Computed values

TiP₂S₆ [Fdd2] / r2SCAN+rVV10 / net magnetization 0.0 μB/atom
ZnYPO [R-3m] / derived from HSE06, and from the study of doping limits (r2SCAN+rVV10, against HSE06's band edges) / Fermi energy range ΔE_F between the two doping limits 2.14 eV
Sn₇Be₁₆CoGe₈As₃₂ [P-4] / DFT-r2SCAN / net magnetization 0.0 μB/atom
Al₃Ta₅C [P6₃/mcm] / DFT-r2SCAN / E_f -0.4 eV atom⁻¹
TaBaO₃(210) surface [Pm-3m] / r2SCAN+rVV10 / γ_surf 1.6 J/m²
lutetium dodecaboride [Fm-3m], non-spin-polarized / r2SCAN+rVV10 / volume per atom 8 A^3/atom
Zr₂SbN₂ [P6₃/mmc] / DFT-r2SCAN / net magnetization 0.0 μB/atom
Ga₃Pt₄Y₂ [Cmce] / DFT-r2SCAN / ρ_calc 12.10 g/cm^3 / signed distance to the hull of all other phases (positive above) 6 meV/atom / cohesive energy 5.49 eV atom⁻¹ / electronic DOS g(E_F) 0.45 per eV per atom
Sr5Nb4O15 [P-3m1] / r2SCAN+rVV10 / modulus of rigidity 62 GPa / Young's modulus (Y) 162 GPa
Ti3NbAl2 [P-3m1], (01-11) surface / DFT-r2SCAN / γ_surf 2.2 J/m²
Nb₃TaLi₄O₁₂ [R3], nitrogen on the oxygen site / r2SCAN, against HSE06's band edges / defect-related photoluminescence (PL) peak energy 1.83 eV / classical carrier capture barrier ΔE_b 0.68 eV
boron monoselenide(0001) surface [R-3m] / DFT-r2SCAN / γ_surf 0.0 J/m²
Ga₂PdBaGe(103) surface [I4mm] / DFT-r2SCAN (remark: on the Ga side of (103), with the saddle 0.27 eV below the gas) / E_a(H₂O(g) dissociative adsorption, r2SCAN) 0.00 eV
Ga₃NiTa₂ [P6₃/mmc] / DFT-r2SCAN / net magnetization 0.0 μB/atom
BaMgGe [P4/nmm] / DFT-r2SCAN / net magnetization 0.0 μB/atom
PtY₄Te [P2₁/m] / DFT-r2SCAN / ρ_calc 6.67 g/cm^3 / signed distance to the hull of all other phases (positive above) 42 meV/atom / cohesive energy 5.08 eV atom⁻¹